TaZrSi2 (R-3m) | GGA-PBEsol | ΔHf: -0.44 eV/atom
CoSbH3 (Cmcm) | rev-vdW-DF2 | ΔHf: 0.19 eV/atom
InScN2 (R3m) | rev-vdW-DF2 | ΔHf: -0.93 eV/atom
CaZrAl8 (C2/m) | GGA-PBEsol | ΔHf: -0.13 eV/atom